Simulation summary

Crystal	Space group	System	Theory	Result
Hf$_{3}$Ti$_{3}$C$_{2}$N$_{3}$	P2$_{1}$/m	-	r²SCAN	crystallographic density D$_{x}$ 9.47 g/cm^3; signed distance to the hull of all other phases (positive above) 40 meV/atom; energy of cohesion 7.20 eV/atom; density of states at the Fermi level 0.31 per eV per atom
Ti$_{8}$CN$_{7}$	Fm$\bar{3}$m	-	r²SCAN	crystallographic density D$_{x}$ 5.36 g/cm^3; signed distance to the hull of all other phases (positive above) 1 meV/atom; energy of cohesion 6.75 eV/atom; density of states at the Fermi level 0.38 per eV per atom
TlSe$_{2}$	I4/mcm	-	r²SCAN+rVV10	crystallographic density D$_{x}$ 7.41 g/cm^3; energy of cohesion 2.79 eV/atom; density of states at the Fermi level 0.75 per eV per atom
NbMoSb$_{3}$Se$_{2}$S$_{2}$	P$\bar{1}$	-	r²SCAN+D4	crystallographic density D$_{x}$ 5.90 g/cm^3; signed distance to the hull of all other phases (positive above) 63 meV/atom; density of states at the Fermi level 0.28 per eV per atom
MgZn2As2	P-3m1	-	r²SCAN	crystallographic density D$_{x}$ 5.33 g/cm^3; signed distance to the hull of all other phases (positive above) -20 meV/atom; energy of cohesion 2.51 eV/atom
ScMnCo	Imma	-	r²SCAN	crystallographic density D$_{x}$ 5.85 g/cm^3; signed distance to the hull of all other phases (positive above) 6 meV/atom; energy of cohesion 4.23 eV/atom; density of states at the Fermi level 0.56 per eV per atom
Ba4SrH4(CN2)3	C2/m	-	r²SCAN	crystallographic density D$_{x}$ 3.54 g/cm^3; signed distance to the hull of all other phases (positive above) 33 meV/atom; energy of cohesion 4.75 eV/atom
CuPd(HCO3)(NO3)3	P21	-	r²SCAN+U+rVV10	crystallographic density D$_{x}$ 2.98 g/cm^3; signed distance to the hull of all other phases (positive above) 40 meV/atom
Cs4HgBr3	P4/mmm	-	r²SCAN+rVV10	crystallographic density D$_{x}$ 5.02 g/cm^3; signed distance to the hull of all other phases (positive above) 38 meV/atom; energy of cohesion 2.60 eV/atom; density of states at the Fermi level 0.30 per eV per atom
CuGa35N36	P3m1	-	r²SCAN	crystallographic density D$_{x}$ 6.10 g/cm^3; signed distance to the hull of all other phases (positive above) 42 meV/atom; energy of cohesion 4.42 eV/atom
AlGeSbO6	P42nm	-	r²SCAN	crystallographic density D$_{x}$ 5.93 g/cm^3; signed distance to the hull of all other phases (positive above) -11 meV/atom; energy of cohesion 5.17 eV/atom
GdScWO6	P321	-	BEEF-vdW	crystallographic density D$_{x}$ 6.72 g/cm^3
TaPtGa	F$\bar{4}$3m	-	r²SCAN	crystallographic density D$_{x}$ 13.60 g/cm^3; signed distance to the hull of all other phases (positive above) -92 meV/atom; energy of cohesion 6.15 eV/atom
V$_{2}$B$_{5}$	P6/mmm	no spin	r²SCAN	crystallographic density D$_{x}$ 4.83 g/cm^3; energy of cohesion 6.34 eV/atom; density of states at the Fermi level 0.374 per eV per atom
Sc$_{2}$ZrC$_{2}$	R$\bar{3}$m	-	r²SCAN+rVV10	crystallographic density D$_{x}$ 4.22 g/cm^3; energy of cohesion 6.72 eV/atom; density of states at the Fermi level 0.412 per eV per atom
Ba2HfO4	I4/mmm	-	r²SCAN	crystallographic density D$_{x}$ 7.34 g/cm^3; energy of cohesion 6.54 eV/atom